DFT results

Formula; Method; Remark; Result
one Ti atom adsorbed on the Ru(0001) slab with an applied equibiaxial tensile strain of 3%; r2SCAN+rVV10; -; "d_min(adatom–Ru) at the lowest-energy adsorption site 2.37 Å; height h at the preferred adsorption site, above the top atom of the clean surface 1.69 Å; Bader charge at the preferred adsorption site 1.10 e; adatom spin moment magnitude (Hirshfeld) at the preferred adsorption site 0.01 Bohr magnetons"
single Mo adatom on Ru(1 ML, pseudomorphic)/Pt(111); DFT-PBEsol; the added element's arrangement is assumed; "shortest adatom–Ru bond length at the saddle point of the hop with the lowest activation energy 2.23 Å; saddle-point height over the outermost atom of the clean surface, lowest-energy hopping path 1.55 Å; Bader charge at the transition state for the most favourable hop 0.51 e; abs(ms) of the adatom from Hirshfeld partitioning, saddle point of the lowest-barrier hop 0.00 Bohr magnetons"